Simulation summary

densified vitreous SiO<sub>2</sub>, one H2O molecule, transition-state structure in the ring of 10 Si and 10 O forming one cell's limiting constriction, whose centre lies 2.01 Å from the nearest atom of the undistorted network, shortest contact 1.87 Å from guest H to host O / r2SCAN+rVV10 (remark: the glass is a bond-switching model; a lower path may be missing) / largest harmonic wavenumber of the guest species with the host immobilized 3780 cm^-1 / harmonic wavenumber ν̃ of the 2nd highest guest mode in a rigid glass matrix 3580 cm^-1 / ω<sub>harm</sub> of the guest (3rd highest mode, fixed host) 1610 cm^-1 / ω<sub>harm</sub> of the guest (4th highest mode, fixed host) 830 cm^-1 / ω<sub>harm</sub> of the guest (5th highest mode, fixed host) 640 cm^-1 / ω<sub>harm</sub> of the guest (6th highest mode, fixed host) 360 cm^-1
carbon-doped oxide (SiCOH) with two CH3 for every three Si (amorphous Si<sub>27</sub>C<sub>18</sub>O<sub>45</sub>H<sub>54</sub> model), one CO2 molecule, static structure, most stable location in one simulation box, center-to-nearest-atom distance in undisturbed glass: 2.53 Å, shortest contact: O···H 2.45 Å / r2SCAN+rVV10 (remark: the glass is a bond-switching model) / largest harmonic wavenumber of the guest species with the host immobilized 2410 cm^-1 / harmonic wavenumber ν̃ of the 2nd highest guest mode in a rigid glass matrix 1360 cm^-1 / ω<sub>harm</sub> of the guest (3rd highest mode, fixed host) 640 cm^-1 / ω<sub>harm</sub> of the guest (4th highest mode, fixed host) 630 cm^-1 / ω<sub>harm</sub> of the guest (5th highest mode, fixed host) 120 cm^-1 / ω<sub>harm</sub> of the guest (6th highest mode, fixed host) 110 cm^-1